substitutional La_Hf defect at the (010) 180° domain wall of Pca2_1 HfO2, with the tetragonal pattern reversed and the polar layers in register, which is locally Pbca, at -2% biaxial strain across the polar axis, charge -1, defect at (0, 0, 0) of the non-polar parent's cell, one defect per 52 Å² of wall; LDA on r2SCAN+rVV10 geometries (remark: not checked against measurements; uncorrected for its images' field, which can attract the wall); binding energy to the wall (positive if they attract): 0.067 eV; size of its energy difference between the two domains: 0.000 eV